{"compound": "carbon replacing silicon at the interface of C54 TiSi2(111) on Si(001)", "system": "1.12×10¹⁴ cm⁻²", "method": "DFT-r2SCAN", "remark": "another sort of site lies lower; a lone dopant may differ; an idealized interface; this method failed its lab check", "electron Schottky barrier height [eV]": 0.33, "p-type Schottky barrier height [eV]": 0.45}
{"compound": "amorphous Zn0.6Ti0.4O1.4/4H-SiC", "method": "r2SCAN with hybrid band edges", "remark": "a learned potential made the glass; this method failed a lab check: barrier for electrons", "CBM of the insulator relative to the semiconductor [eV]": -0.15}